Computed values

| Compound | Space group | Case | Theory | Remark | Result |
|---|---|---|---|---|---|
| Ba-alloyed SrTiO₃ perovskite with 3 Ba on the Sr sublattice per 4 formula units | - | lowest arrangement found, (111) film at +2% biaxial strain, space group Pm, pseudocubic axes a ≤ b ≤ c, single domain at 0 K and fixed strain | DFT-PBEsol | the same calculation in r2SCAN+rVV10 missed its lab check; for one orientation of the dopants; the cell is polar, so this may be a frozen ferroelectric's response; omits the quantum motion that keeps real SrTiO3 non-polar | lowest eigenvalue of ε(0) 28.5; principal static dielectric constant ε2 (ε1 ≤ ε2 ≤ ε3) 49.5; maximum principal static relative permittivity 64.5 |
| Ru(0001), with a quarter layer of O in hcp hollows (2×2) versus amorphous HfO2 with 6.7 OH per nm² | - | initial uptake of MoO2Cl2 with no inhibitor, precursor partial pressure 10 Pa | transition-state theory on r2SCAN+rVV10 (no better than guessing on published processes) | this method missed its lab check on sticking probabilities; first steps on ideal surfaces, not a film's selectivity; one patch of a glass that a learned potential made; this approach missed its lab check on selectivity; uptake on O-covered Ru may be too high | log10 of the uptake rate on O-covered Ru over that on HfO2 (250 °C) 0.0; log10 of the uptake rate on O-covered Ru over that on HfO2 (400 °C) 0.0; log10 of the uptake rate on O-covered Ru over that on HfO2 (550 °C) -0.1 |
| rutile-type TiO₂–HfO₂ superlattice with (001) interfaces | - | 1 and 1 cation planes in turn, stress-free, space group Cmm2 | r2SCAN+rVV10 | not checked against measurements | effective coordination number of Ti 5.1; maximum titanium offset with respect to its site in the ideal structure 0.21 angstrom; maximum oxygen offset with respect to its site in the ideal structure 0.07 angstrom |
| Y- and Nb-codoped o-HfO₂ (Pca2₁), Y at 3.12% and Nb at 3.12% of the cation sublattice | - | no applied stress, random alloy modelled by one Hf₃₀YNbO₆₄ SQS, single-domain, axis convention: 1 the longest axis, 3 parallel to P on the fluorite-referenced branch | DFT (LDA) | not checked against measurements | elastic stiffness C11 422 GPa; elastic stiffness C22 413 GPa; elastic stiffness C33 395 GPa; elastic stiffness C23 139 GPa; elastic stiffness C13 133 GPa; elastic stiffness C12 170 GPa |
| monoclinic HfO2 | P21/c | interstitial Ti, charge -1, spin 1/2, about C1 symmetry, nucleus: Ti with 6 O at 2.05 to 2.64 Å and 3 Hf at 2.51 to 2.79 Å, part of the defect and with the most spin | DD-PBE0 on HSE06 geometries | transition-metal guests' couplings missed their lab check; the orbital term is left out, and may be large | A_dip(⁴⁷Ti) (A∥ = A_iso + 2A_dip) -10.6 MHz |
| splitting of surface-bound Rh(CH₃C(O)CHC(CH₂)O)(CO)₂ into surface-bound Rh(CO)₂ and CH₃C(O)CHC(CH₂)O on rhodium(211) | - | - | r2SCAN+rVV10//rev-vdW-DF2 | the same calculation in rev-vdW-DF2 missed its lab check; an earlier saddle may be higher; the slab's lower magnetic state isn't used | energy barrier for the surface reaction from the adsorbed initial state 0.65 eV |
| gaseous AlBr3(NCMe) | - | name: (acetonitrile)tribromoaluminium | B2GP-PLYP-D3(BJ)//ωB97X-D3(BJ) | not checked against measurements | vertical IP 9.56 eV; AIE 9.10 eV; vertical electron affinity (VEA) 0.14 eV; EA_ad 1.27 eV; first VDE of the corresponding monoanion 2.87 eV |
| clean AlN(11-20) surface | - | reaction NH3(g) → NH2* + H* (dissociative adsorption; NH2 goes to the Al atom and H to the N atom) at two bonded surface atoms (bare Al and bare N), slab model with a 1.07 nm² lateral cell | HSE06-D3(BJ)//r2SCAN+rVV10 | r2SCAN+rVV10 missed its lab check on barriers | activation barrier relative to the adsorbed state 1.32 eV; ΔE‡ measured from the infinitely separated reactants -0.69 eV; reverse barrier 0.93 eV |
| amorphous In-Ga-Zn-O (In:Ga:Zn = 3:2:1) | - | O atom (neighbours Ga at 1.89 Å (which has 4 O), In at 2.10 Å (5 O), In at 2.13 Å (4 O); 2.52 Å from the defect) at interstitial H (charge -1; as H on metal; nearest metals Zn at 1.8 Å, In at 1.9 Å, Ga at 2.9 Å, Zn at 3.1 Å and In at 3.1 Å) | DFT-r2SCAN | not checked against measurements; a learned potential made the glass; usually not the lowest form at this charge; without the cell's charged background, about 0.2 eV higher per unit of positive charge; with the core hole its sign may differ | initial-state oxygen 1s core-electron binding energy minus its mean value in the film without defects -0.15 eV; defect-induced initial-state shift in the O 1s binding energy of the same atom -0.61 eV |
| reaction SiFI₃* → SiFI₂* + I* on Ru/Si-terminated CsCl-type RuSi(110) | - | - | harmonic transition-state theory on rev-vdW-DF2 | this method missed its lab check on barriers; the saddle is mainly another motion than the bond's breaking | 200 °C forward rate constant, log10(k/s⁻¹) 12.1; 300 °C forward rate constant, log10(k/s⁻¹) 12.2; 400 °C forward rate constant, log10(k/s⁻¹) 12.3; log10 of the reverse rate constant in s⁻¹ at 300 °C, per site at unit coverages -5.8; log10 of the reaction probability per incident gas molecule at 300 °C 0.0 |
| gas-phase dissociation IrCp(CO)(OH2) → Ir(CO)(OH2) + Cp | - | - | ωB97M-V//ωB97X-D3(BJ) | not checked against measurements | bond dissociation energy at 0 K 2.85 eV |
| dissociative electron capture by gaseous Si(O)H(OH) to give SiO(OH)⁻ and atomic hydrogen | - | - | ωB97M-V//ωB97X-D3(BJ) | not checked against measurements | 0 K thermochemical threshold energy 1.13 eV |
| Br-substituted, initially bare wurtzite ZnO(10-10) (0.7 O nm⁻² removed, 2 Br added per O removed) | - | reaction O(surface) + Br2(g) → 2 Br(surface) + 1/2 O2(g), periodic surface cell, 1.34 nm² in area | HSE06//r2SCAN+rVV10 | not checked against measurements | mean energy of reaction for building up this coverage from zero -0.99 eV |
| polar orthorhombic (Pca21) ZrO2 with N on 3.12% of the anion sites and compensating vacancies on 1.56% of the O sites | - | stress-free, Zr32O61N2 cell, single domain, axis 1 the long one and 3 along the polarization as counted from fluorite | DFT-PBEsol | not checked against measurements | piezoelectric modulus e33 -1.19 C/m2; piezoelectric modulus e31 -1.24 C/m2; piezoelectric modulus e32 -1.56 C/m2; piezoelectric modulus e15 -0.19 C/m2; piezoelectric modulus e24 0.74 C/m2 |
| amorphous In-Ga-Zn-O (In:Ga:Zn = 1:1:2) | - | O atom (neighbours Ga at 1.85 Å (which has 3 O), Zn at 2.02 Å (4 O), In at 2.14 Å (5 O); 2.65 Å from the defect) at an O vacancy (charge +1; the missing O was bonded to 2 Ga and 1 Zn; nearest metals Ga at 1.7 Å, Ga at 2.2 Å, Ga at 3.1 Å, Zn at 3.3 Å and Zn at 3.4 Å) | DFT-r2SCAN | not checked against measurements; a learned potential made the glass; this form is never the stable one in HSE06 | A_iso(¹⁷O) -49.3 MHz; smallest-magnitude ¹⁷O A-tensor principal component -42.2 MHz; intermediate-magnitude principal value of the ¹⁷O hyperfine tensor -42.4 MHz; ¹⁷O HFC tensor principal value of greatest magnitude -63.3 MHz |
| amorphous In-Ga-Zn-O (In:Ga:Zn = 1:1:4) | - | O atom (bonded to 1 In and 4 Zn; to 1 In and 3 Zn without the defect; 2.76 Å from the defect) at an O vacancy holding two H (charge +2; as one H on metal and a hydroxyl; the missing O was bonded to 1 In and 3 Zn; nearest metals Zn at 1.9 Å, Zn at 2.0 Å, Zn at 2.4 Å, In at 2.6 Å and Ga at 3.1 Å) | LAK on r2SCAN geometries | such values missed their lab check; a learned potential made the glass | ¹⁷O C_Q 3.41 MHz |
| the gas-phase ion-pair formation e⁻ + Ru(NMe2) → Ru⁺ + NMe2⁻ + e⁻ | - | - | r2SCAN-D4//ωB97X-D3(BJ) | not checked against measurements; an atom's spin-orbit lowering may be too small | 0 K thermochemical threshold energy 9.41 eV |
| oxygen vacancy (V_O) in amorphous indium gallium oxide with In:Ga = 1:1 | - | 32 sites able to capture electrons sampled, EF − E_CBM = 0 | DFT-HSE06 | a learned potential made the glass; not checked against measurements | fraction of sites with stable charge state +2 78 %; fraction of sites with stable charge state 0 22 % |
| As2Se3 | C2/m | interstitial Ti, in the growth that favours it most, with chemical potentials relative to the elements of -3.52 eV for Ti | r2SCAN+rVV10 with HSE06 band edges | a lower state may be missing; the guest may have taken a host atom's site; not checked against measurements | defect formation energy of the +4 charge state for EF at the valence band edge 0.21 eV; defect formation energy of the +3 charge state for EF at the valence band edge 0.57 eV; defect formation energy of the +2 charge state for EF at the valence band edge 0.95 eV |
| one In atom on free-standing monolayer 1T-TiS2 with two S vacancies, one in each face and as close as they can be | - | where it lands | r2SCAN+rVV10 | this method missed its lab check | vertical distance from the sheet midplane 3.23 angstrom |
| gas-phase ion-pair formation e⁻ + SnCl4(PMe3) → SnCl3(PMe3)⁺ + Cl⁻ + e⁻ | - | - | ωB97M-V//ωB97X-D3(BJ) | not checked against measurements | 0 K thermochemical threshold energy 6.05 eV |
| pair of neutral Co and Rh atoms in vacuum | - | lowest state found, referenced to the free atoms | scalar-relativistic MP2 | not checked against measurements; less sure, as one determinant describes the pair poorly; far from CCSD(T), as second order isn't enough | E_int at R = 1.3 Å 19.64 eV; E_int at R = 1.4 Å 9.808 eV; E_int at R = 1.6 Å 0.386 eV |
| gas-phase dissociation TiCl3(OPh)⁻ → TiCl3⁻ + OPh | - | - | ωB97M-V//ωB97X-D3(BJ) | not checked against measurements | ΔE_diss(0 K) 3.60 eV |
| the aqueous cleavage of the Ge-O bond of GeCl(OH)2-OGeH3 (a cluster model of GeO2) by acid hydrolysis with H3O⁺ | - | 3 further explicit waters, etchant at 1 mol/L, associative path | LC-ωPBE-D3(BJ)/SMD//B3LYP-D4 | this method missed its lab check | ΔG of the product complex vs. separated reactants (25 °C) 34.5 kJ mol⁻¹ |
| amorphous Si₃N₄ surface with 4.3 NH₂ nm⁻² and 4.3 NH nm⁻² | - | reaction [CHO2]* + MoCl5 → Cl* + [CHO2]MoCl4 at a full inhibitor layer of HCOOH (bound by HCOOH + NH2* → CHO2* + NH3; 4.3 per nm²), A = 1.16 nm², P = 10 Pa | transition-state theory on HSE06-D3(BJ)//r2SCAN+rVV10 | not checked against measurements; its edge-sharing tetrahedra may be unusually reactive; one patch of a glass that a learned potential made; the slab has a lower form; with estimated vibrations | common logarithm of the forward reaction rate coefficient (per second, from the adsorbed state) at 400 °C -4.4 |
| amorphous InGaZnO₄ with a low mass density of 4.75 g cm⁻³ | - | Zn atom (bonded to 3 O at 1.84 to 1.96 Å), quenched structure 7, no defects | LAK on r2SCAN geometries | such values missed their lab check; a learned potential made the glass | ⁶⁷Zn C_Q 52.6 MHz |
| step in which adsorbed NH₃ and adsorbed Cl react to give adsorbed NH₂ and adsorbed HCl on Ru(0001) | - | - | rev-vdW-DF2 | not checked against measurements | reaction energy for separately adsorbed reactants and products 1.83 eV |
| short-circuited Pt(001)/PbTiO₃(001)/Pt(001) capacitor with a tetragonal P4mm film | - | 17 cation planes thick, ending in TiO2, fcc Pt strained to fit the film, abrupt single-domain model, with Sn in place of all the outermost cations at its top interface, at the top electrode | PBEsol with a finer k-mesh on r2SCAN+rVV10 geometries | the same calculation in r2SCAN+rVV10 missed its lab check; carriers spilled into the film in r2SCAN+rVV10, so barriers and fields reflect a pinned band edge, not the interface; includes any change in the interface's bonding | change in the interfacial barrier EC − EF on ferroelectric switching (P away from minus toward the electrode) -1.39 eV |
| polar orthorhombic (Pca21) ZrO2 with Y on 12.5% of the cation sites and Mo on 6.25% of the cation sites | - | stress-free, one quasi-random Zr26Y4Mo2O64 cell, lowest unconstrained path found for polarization reversal in 32 formula units | HSE06 on r2SCAN+rVV10 geometries | not checked against measurements; the path passes a structure below both polar states; its saddle is one of uniform reversal | polarization switching barrier 4.3 meV per formula unit |
| gas-phase reaction H2O → OH + H | - | - | a collision-limit estimate on PBE0-D3(BJ) with Lindemann falloff | not checked against measurements | log₁₀ kub (s⁻¹), upper bound at T = 300 °C and p(N₂) = 100 Pa -35.0 |
| gas-phase electron–GaOF collision process yielding the GaO⁺ fragment ion, a neutral F atom and 2 free electrons | - | - | CCSD(T)//ωB97X-D3(BJ) | not checked against measurements | 0 K thermochemical threshold energy 14.79 eV |
| zinc-blende gallium monoarsenide | - | N at an interstitial site (Nᵢ), q = -1, n_def = 1 × 10²⁰ cm⁻³, no scattering by free carriers | PBEsol (partly with r2SCAN force constants) + T-matrix and Boltzmann transport | the same calculation in r2SCAN missed its lab check on dopants that give free carriers; the defect's scattering is probably a little low; from a small supercell, whose images affect the defect strongly; rough, as it relaxed to another structure than r2SCAN's; that move may be an artifact of one k-point; rough, as its distortion may be an artifact of one k-point | average inverse relaxation time for phonon-defect scattering at 0.5 THz (force-constant change ΔK only) 0.18 ns⁻¹; average inverse relaxation time for phonon-defect scattering at 1 THz (force-constant change ΔK only) 7.3 ns⁻¹; average inverse relaxation time for phonon-defect scattering at 1.5 THz (force-constant change ΔK only) 110 ns⁻¹; average inverse relaxation time for phonon-defect scattering at 2 THz (force-constant change ΔK only) 65 ns⁻¹; average inverse relaxation time for phonon-defect scattering at 3 THz (force-constant change ΔK only) 56 ns⁻¹; average inverse relaxation time for phonon-defect scattering at 4 THz (force-constant change ΔK only) 31 ns⁻¹ |